At the transition-state theory on rev-vdW-DF2//r²SCAN+rVV10 level, the reaction [C6H4S]H* + RuO4 → [C6H4S]ORuO2(OH)* at a full inhibitor layer of benzenethiol (bound by PhSH + NH2* → C6H5S* + NH3; 3.4 per nm²) on a-Si3N4 with 4.3 NH2/nm² and 4.3 NH/nm² (1.16 nm² surface unit cell, gas-phase pressure of 10 Pa) (remark: not checked against measurements; its edge-sharing tetrahedra may be unusually reactive; one patch of a glass that a learned potential made; the slab has a lower form; with estimated vibrations) shows an Arrhenius activation energy referenced to the adsorbed state at 250 °C of 0.64 eV, a log10 of the first-order rate constant for reaction of the adsorbed species, in s⁻¹, at 250 °C of 5.9, a lg(k_rev/s⁻¹), T = 250 °C of -2.6 and a decadic logarithm of the reaction probability per incident molecule at 250 °C of -7.7.